Computed values

## clean monoclinic HfO2(001) surface, F atom (bonded to B) of intact adsorbed BF3, θ = 0.95 nm⁻²
HSE06 ΔSCF on r²SCAN+rVV10 geometries results
remark: not checked against measurements; the surface is metastable, as it has a lower form; partly dissociated, with a bond stretched by over 18%; at best metastable, as a reacted form is lower; a bond of the surface opens
core-level F 1s binding-energy shift (relative to F bonded to B in gaseous BF3): -2.80 eV

## Ru(0001) (clean surface), F atom (bonded to Ta, and to Ru of the surface; one of 3 alike) of intact adsorbed TaF5, θ = 0.99 nm⁻²
RPBE ΔSCF on r²SCAN+rVV10 geometries results
remark: not checked against measurements
core-level F 1s binding-energy shift (relative to F bonded to Ta in gaseous TaF5, a mean over 5 such atoms, after adding the adsorbate-free surface's work function): -3.65 eV